Calculated properties

| Crystal | Space group | System | Theory | Remark | Result |
|---|---|---|---|---|---|
| aluminum | No. 225 | Ta_Al at the (111) CTB, relative to the bulk site | RPBE on rescaled r²SCAN geometries (VASP) | not checked against measurements; the reference site may not be converged | segregation energy in a hexagonally stacked layer 0.0 Å from the fault centre -0.056 eV; E$_{site}$ at d = 2.3 Å from the fault center (cubic layer) 0.150 eV |
| GaP | F-43m | Be on Ga's site at the antiphase boundary on (110), after sliding sideways from the ideal structure, charge -1, relative to its site in the bulk | PBEsol on rescaled r²SCAN geometries (VASP) | not checked against measurements | relative energy of the site adjacent to 3 P and 1 Ga atoms at a distance of 0.9 Å from the middle of the fault 0.262 eV; segregation energy at a site with 4 phosphorus neighbours, 2.9 Å from the fault centre 0.027 eV; segregation energy at a site with 4 phosphorus neighbours, 4.9 Å from the fault centre -0.008 eV |
| silicon | No. 227 | Tl_Si at the (111) intrinsic stacking fault, charge q = -1, vs. the same site in the bulk crystal | PBEsol on rescaled r²SCAN geometries (VASP) | not checked against measurements | segregation energy in a hexagonally stacked layer 0.4 Å from the fault centre -0.110 eV; segregation energy in a hexagonally stacked layer 2.8 Å from the fault centre -0.078 eV |
| Au | Fm-3m | Ag on Au's site at the coherent twin boundary on (111), relative to its site in the bulk | PBEsol on rescaled r²SCAN geometries (VASP) | not checked against measurements | segregation energy in a hexagonally stacked layer 0.0 Å from the fault centre 0.002 eV; E$_{site}$ at d = 2.4 Å from the fault center (cubic layer) 0.000 eV |
| SiC | P63mc | Sb on Si's site at the stacking fault (4,1) on (0001), 4H polytype, Zhdanov numbers counted towards the Si face, charge +1, relative to its hexagonal site in the bulk on the polar fault's lower-energy side | r²SCAN (VASP) | not checked against measurements; uncertain by about 0.005 eV from the potential step across the fault | E$_{seg}$ (cubic stacking, 0.3 Å from the fault midplane toward the cation face) 0.124 eV; relative defect energy ΔE at a cubic (k) site 2.2 Å from the fault mid-plane towards the anion-polar face 0.052 eV; site energy at 2.8 Å from the fault center toward the cation face (hexagonal stacking) 0.137 eV; relative defect energy ΔE at a cubic (k) site 4.7 Å from the fault mid-plane towards the anion-polar face 0.021 eV; relative defect energy ΔE at a cubic (k) site 9.8 Å from the fault mid-plane towards the anion-polar face 0.026 eV |
| germanium | No. 227 | interstitial potassium at a coherent (111) twin boundary, net charge +1, measured from its minimum-energy position in the bulk | HSE06 on r²SCAN geometries (VASP) | not checked against measurements | segregation energy at a site with 6 germanium neighbours, 0.0 Å from the fault centre -1.264 eV |
| ruthenium | No. 225 | Os_Ru at the (111) intrinsic stacking fault, relative to the bulk site | RPBE on rescaled r²SCAN geometries (VASP) | not checked against measurements | segregation energy in a hexagonally stacked layer 1.1 Å from the fault centre -0.007 eV; E$_{site}$ at d = 3.2 Å from the fault center (cubic layer) 0.012 eV |
| aluminum phosphide | No. 216 | B_Al at the (111) intrinsic stacking fault, charge q = 0, vs. the same site in the bulk crystal | r²SCAN (VASP) | not checked against measurements | site energy at 0.4 Å from the fault center toward the cation face (hexagonal stacking) 0.033 eV; E$_{site}$ (hexagonal stacking, 2.8 Å from the fault midplane toward the anion face) 0.053 eV; E$_{seg}$ (cubic stacking, 3.6 Å from the fault midplane toward the cation face) -0.012 eV; relative defect energy ΔE at a cubic (k) site 5.9 Å from the fault mid-plane towards the anion-polar face 0.008 eV; E$_{seg}$ (cubic stacking, 9.9 Å from the fault midplane toward the cation face) 0.000 eV |
| indium phosphide | No. 216 | Ge_P at the (111) intrinsic stacking fault, charge state -1, relative to its bulk site on the lower-energy side of the polar fault | PBEsol on rescaled r²SCAN geometries (VASP) | not checked against measurements; uncertain by about 0.005 eV from the potential step across the fault | E$_{site}$ (hexagonal stacking, 0.4 Å from the fault midplane toward the anion face) 0.029 eV; site energy at 3.0 Å from the fault center toward the cation face (hexagonal stacking) 0.036 eV; relative defect energy ΔE at a cubic (k) site 3.9 Å from the fault mid-plane towards the anion-polar face 0.009 eV |
| gallium arsenide | No. 216 | interstitial sodium at a coherent (111) twin boundary, rotational twin, q = +1, referenced to its lowest-energy bulk site on the polar fault's low-energy side | r²SCAN (VASP) | not checked against measurements; uncertain by about 0.005 eV from the potential step across the fault | site energy E$_{site}$ for a position adjacent to 4 Ga and 6 As, offset 7.0 Å from the middle of the fault toward the anion-polar face 0.002 eV |
| InSb | F-43m | interstitial He at the intrinsic stacking fault on (111), charge 0, relative to its lowest site in the bulk | HSE06 on r²SCAN geometries (VASP) | not checked against measurements | site energy E$_{site}$ for a position adjacent to 3 In and 3 Sb, offset 2.0 Å from the middle of the fault toward the anion-polar face -0.100 eV |
| Al3Sc | Pm-3m | Al on Sc's site at the coherent twin boundary on (111), a mirror twin, relative to its site in the bulk | RPBE on rescaled r²SCAN geometries (VASP) | not checked against measurements | segregation energy at a site with 12 aluminum neighbours, 0.0 Å from the fault centre -0.106 eV; segregation energy at a site with 12 aluminum neighbours, 2.3 Å from the fault centre -0.148 eV |
| indium arsenide | No. 216 | Al_In at the (111) intrinsic stacking fault, charge q = 0, vs. the same site in the bulk crystal | r²SCAN (VASP) | not checked against measurements | site energy at 0.4 Å from the fault center toward the cation face (hexagonal stacking) 0.010 eV; E$_{site}$ (hexagonal stacking, 3.1 Å from the fault midplane toward the anion face) 0.013 eV; E$_{seg}$ (cubic stacking, 4.0 Å from the fault midplane toward the cation face) -0.004 eV; E$_{seg}$ (cubic stacking, 11.1 Å from the fault midplane toward the cation face) 0.000 eV |